DFT-r2SCAN gives a pair made of an interstitial F atom and a P substitutional on Si (F$_{\mathrm{i}}$–P$_{\mathrm{Si}}$) in quartz (SiO$_2$) in P3$_2$21 (charge +1, C1 symmetry, atom: the defect's F, with 1 Si as neighbours) a single-atom (Einstein) wavenumber (stiffest axis, with all other atoms held) of 625 cm-1, a single-atom (Einstein) wavenumber (middle axis, with all other atoms held) of 267 cm-1 and a single-atom (Einstein) wavenumber (softest axis, with all other atoms held) of 238 cm-1. r2SCAN+rVV10//rev-vdW-DF2 gives the reaction Ti(NH2)CpCl* → Ti(NH2)(Cp)* + Cl* on N/Ti-terminated TiN(100) (remark: this method puts whole depositions too far uphill) a reaction energy (each species adsorbed separately) of 0.64 eV. HSE06 (relaxed in HSE06) gives H_i in a-In-Ga-Zn-O (In:Ga:Zn = 2:3:1) (Fermi energy at E$_C$, chemical potential set by ½H$_2$) (remark: a learned potential made the glass; not checked against measurements) a standard deviation over samples of the formation energy at the most stable site (charge +1) of 0.19 eV and a standard deviation over samples of the formation energy at the most stable site (charge -1, counting only the hydride at -1) of 0.19 eV. PBE0-D3(BJ) on r2SCAN+rVV10 geometries gives the reaction Si-O + HF → Si-F + H-O of one molecule with one Si-O bond in a-Hf$_2$Si$_2$O$_5$N$_2$ (typical-bond average, N = 2) (remark: barely checked against measurements; a learned potential made the glass; probably about 0.2 eV too low, to judge by coupled cluster on molecules; the search is unsure in glasses with a metal; many such bonds gave no path; the molecule may have easier ways to react; at some sites the attacked bond doesn't fully break; at some sites a higher saddle may lie on the way; at some sites it includes the molecule's move from another atom, where it may react more easily) an activation barrier (from the molecule's lowest state beside the bond) of 1.34 eV. CCSD(T)//ωB97X-D3(BJ) predicts that the gas-phase dissociation MoMeCl4 → MoCl4 + CH3 (remark: not checked against measurements; some of this molecule's thresholds have a large triples correction) has a bond dissociation energy at 0 K of 1.05 eV. DFT-r2SCAN gives an O atom (of a hydroxyl; neighbours Ga at 1.89 Å (which has 4 O), Zn at 1.97 Å (4 O); H at 0.966 Å; 0.97 Å from the defect) at an O vacancy holding two H (charge +2; as one H on metal and a hydroxyl; the missing O was bonded to 2 Ga and 1 Zn; nearest metals Ga at 1.7 Å, Ga at 1.9 Å, In at 4.0 Å, Ga at 4.0 Å and Zn at 4.2 Å) in low-density a-InGaZnO$_4$ (ρ = 5.24 g/cm³) (remark: not checked against measurements; a learned potential made the glass; without the cell's charged background, about 0.2 eV higher per unit of positive charge; with the core hole its sign may differ) an initial-state O 1s binding-energy shift (relative to its element's mean in the defect-free film) of 1.24 eV and an initial-state O 1s binding-energy shift (relative to the same atom without the defect) of 1.39 eV. rev-vdW-DF2 gives N adatom on Rh(111) a shortest bond from adsorbate N to surface Rh of 1.89 Å. DFT-r2SCAN gives interstitial O (O$_{\mathrm{i}}$) in corundum (Al$_2$O$_3$) (charge -2, C2 symmetry, local vibrational mode: the 2nd highest of 2, mostly of atoms other than the defect's O) (remark: its lab check passed, but had no case like this) a harmonic wavenumber of 947 cm-1, a harmonic wavenumber (80-site cell, one k-point) of 951 cm-1 and a harmonic wavenumber (¹⁸O in place of ¹⁶O at the defect's O) of 942 cm-1. PBE0-D3(BJ)//ωB97X-D3(BJ) gives the gas-phase ion-pair formation e⁻ + ZnMe(NHtBu) → Zn(NHtBu)⁺ + CH3⁻ + e⁻ (remark: not checked against measurements) a thermochemical threshold energy at 0 K of 10.54 eV. DFT-r2SCAN gives an O atom (bonded to 1 In and 2 Ga; 3.05 Å from the defect) (the lower in coupling of 2 such) at an O vacancy (charge +2; the missing O was bonded to 1 In and 2 Ga; nearest metals In at 2.1 Å, Ga at 2.2 Å, Ga at 2.3 Å, Ga at 2.7 Å and Ga at 3.2 Å) in amorphous indium-gallium oxide (1:1 In:Ga) (remark: such values missed their lab check; a learned potential made the glass; includes a lasting rearrangement of the glass) a quadrupole coupling C_Q of ¹⁷O of 4.68 MHz and a field-gradient asymmetry η of 0.55. HSE06-D3(BJ)//r2SCAN+rVV10 gives the reaction N-H* + HfI4 → N-HfI3* + HI at a full inhibitor layer of butanal (bound by butanal → C4H8O*; 0.9 per nm²) on amorphous Si$_3$N$_4$ with 4.3 NH$_2$ and 4.3 NH per 100 Å² of surface (surface cell area 1.16 nm²) (remark: not checked against measurements; its edge-sharing tetrahedra may be unusually reactive; one patch of a glass that a learned potential made; other bonds change too; the slab has a lower form) a reaction energy (from the separated reactants to the adsorbed products) of -2.48 eV and a reaction energy (from the separated reactants to the separated products) of -1.35 eV. PBEsol at r2SCAN's lattice predicts that F on O's site next to Si on Hf's site in monoclinic HfO2 in P21/c (charge +1, at a 3-fold site of O, C1 symmetry, atom: the defect's Si, with 5 O as neighbours) has a single-atom (Einstein) wavenumber (stiffest axis, with all other atoms held) of 521 cm-1. HSE06 on r2SCAN geometries gives an In atom (bonded to 6 O at 2.16 to 2.25 Å) in amorphous indium-zinc oxide (1:1 In:Zn) (quenched structure 3, no defects) (remark: such values missed their lab check, which had only other elements; a learned potential made the glass) a quadrupole coupling C_Q of ¹¹⁵In of 129 MHz. DD-RSH-CAM gives a Cr substitutional on Nb (Cr$_{\mathrm{Nb}}$) in zeta-Nb$_2$O$_5$ (remark: a charge may not be stable; this method missed its lab check) a lowest stable charge of -3 e. optB86b-vdW gives a bilayer of WSSe (S-W-Se from the bottom) on WSSe (Se-W-S from the bottom) in AbA CbC stacking (stacking sequence read from the bottom up, capital letters denote anions) (remark: not checked against measurements) a valence band maximum relative to the vacuum above of -4.737 eV and a conduction band minimum relative to the vacuum above of -3.575 eV. harmonic transition-state theory on rev-vdW-DF2 gives the dissociation of adsorbed HCOOH into adsorbed CHOH and O on Mo(110) with 2.3 preadsorbed Cp ligands per nm² (supercell area of 1.75 nm²) (remark: this method missed its lab check on clean surfaces' barriers; the barrier may be too high, as the path starts above the reactants' lowest state; any barrier to entering the layer is left out) a log10 of the reaction probability per collision from the gas (300 °C, if the layer doesn't block it) of 0.0.